1. hydroxylated anatase TiO2(001) surface with a terminal OH density of 4.7 nm⁻², reaction O-Ti(OiPr)3* → O-TiH(OiPr)2* + Me2C=O (β-hydride elimination; following O-H* + Ti(OiPr)4 → O-Ti(OiPr)3* + iPrOH; the grafted Ti is bonded to one O and one OH of the surface), in-plane supercell area 1.28 nm²: r2SCAN+rVV10 (remark: the saddle may be that of another motion) Bader charge of the reacting Ti atom at the transition state 2.22 e, Bader charge of the reacting C atom at the transition state 1.00 e, Bader charge of the reacting O atom at the transition state -1.24 e, Bader charge of the reacting H atom at the transition state -0.45 e